Relaxed structures from a DFT study of a free-standing (111) film of 5 cation layers cut from polar orthorhombic (Pca21) ZrO2; polar axis c, 1×2 cell, with 3 × (F⁻ added on the positive face and O replaced by F on the negative face) per 92 Å² cell

They can include metastable forms, forms that only their symmetry keeps from distorting, and reference structures, such as a clean host or a free molecule. Many lattices were held, and may come from another functional. Learned potentials proposed many of the starting structures, and made any amorphous part.

A film (6 F, 77 O and 40 Zr atoms), relaxed in r2SCAN+rVV10:
123
Lattice="7.1749 0 0 7.1432 12.7555 0 0 0 28.3" pbc="T T F"
F 11.682 9.56 6.996
F 5.566 4.887 7.243
F 9.27 11.055 7.197
O 8.881 5.576 7.374
O 12.526 12.131 7.433
O 0.617 0.431 7.569
O 3.721 2.689 7.554
O 7.386 9.068 7.602
O 11.007 7.029 7.836
Zr 3.559 4.859 8.112
Zr 7.222 11.23 8.065
O 6.919 2.76 8.231
Zr 5.38 1.342 8.277
Zr 1.899 1.752 8.329
Zr 5.475 8.195 8.328
Zr 7.381 4.752 8.428
Zr 8.933 7.783 8.413
Zr 10.979 11.072 8.416
O 3.403 0.339 8.795
O 6.94 6.758 8.779
O 10.028 9.313 9.123
O 9.181 3.764 9.185
O 12.786 10.131 9.195
O 8.217 11.468 9.74
O 5.965 0.245 9.829
O 4.576 5.103 9.773
O 9.278 6.512 9.959
O 4.485 2.295 10.203
O 1.629 1.424 10.314
O 5.168 7.771 10.321
O 7.806 8.684 10.38
O 7.181 4.655 10.528
O 10.942 11.178 10.576
Zr 3.599 0.509 11.036
Zr 7.122 6.871 11.075
Zr 9.031 10.125 11.111
Zr 8.833 3.381 11.32
Zr 5.324 3.779 11.262
Zr 12.471 9.743 11.316
Zr 7.254 0.189 11.372
Zr 10.779 6.583 11.366
O 3.213 4.58 11.838
O 10.58 8.678 11.848
O 6.992 2.31 11.857
O 6.77 10.999 11.859
O 9.179 12.134 12.098
O 5.572 5.777 12.153
O 5.099 0.4 12.369
O 8.609 6.765 12.439
O 2.786 2.012 12.475
O 6.263 8.351 12.558
O 8.077 4.121 13.235
O 8.77 9.748 13.244
O 11.644 10.498 13.241
O 5.185 3.398 13.311
O 7.338 0.307 13.61
O 10.87 6.671 13.603
Zr 7.046 2.428 14.012
Zr 10.621 8.808 13.992
Zr 12.572 12.08 14.096
Zr 5.277 5.371 14.229
Zr 8.985 5.702 14.152
Zr 8.86 11.711 14.162
Zr 3.618 2.205 14.31
Zr 7.206 8.586 14.302
O 3.356 0.127 14.513
O 6.922 6.51 14.585
O 6.975 10.658 14.826
O 3.391 4.288 14.861
O 5.5 1.387 15.036
O 1.577 2.222 15.145
O 9.089 7.766 15.07
O 5.13 8.603 15.173
O 9.959 10.365 15.441
O 6.407 3.997 15.455
O 4.584 6.051 16.218
O 12.362 11.795 16.248
O 8.183 12.413 16.193
O 8.789 5.421 16.292
O 3.692 2.292 16.583
O 7.256 8.674 16.592
Zr 7.035 10.826 16.937
Zr 1.805 1.327 17.022
Zr 3.452 4.435 16.975
Zr 5.362 7.721 17.027
Zr 5.258 0.991 17.179
Zr 8.83 7.39 17.19
O 6.961 2.109 17.338
Zr 7.187 4.234 17.276
Zr 10.74 10.657 17.25
O 10.524 8.508 17.392
O 6.945 6.298 17.817
O 10.522 12.692 17.808
O 9.046 3.4 17.981
O 12.604 9.8 17.959
O 5.182 4.138 18.134
O 8.742 10.503 18.121
O 10.031 6.033 18.409
O 13.602 12.369 18.395
O 1.539 1.05 19.119
O 4.669 1.679 19.165
O 5.162 7.461 19.172
O 8.161 8.054 19.225
O 7.277 4.378 19.639
O 10.853 10.749 19.625
Zr 6.944 6.456 19.923
Zr 3.349 0.194 20.005
Zr 5.321 3.438 20.033
Zr 12.337 9.37 20.004
Zr 8.911 9.823 20.017
Zr 1.645 2.899 20.093
Zr 10.707 6.354 20.222
Zr 14.271 12.733 20.207
O 3.302 4.157 20.331
O 6.841 10.444 20.375
O 10.487 8.444 20.748
O 6.914 2.052 20.75
O 5.315 5.515 20.837
O 8.847 11.845 20.807
F 8.736 6.193 21.101
F 12.333 12.537 21.092
O 2.805 1.676 21.202
F 6.338 8.014 21.304
